Simulation summary

compound  symmetry  case  theory  density of states N(E) averaged over approximately EF ± 0.4 eV [states/eV per atom]
Pd₄HfCa₃  P4/mmm, #123  neutral C interstitial defect, cell size N_atoms = 32  DFT (LDA)  0.483
Ag₃Pt₅  C2/m, #12  Mg substitutional on Ag (site 1 of 2), 1/9 substitution  DFT-HSE06  0.568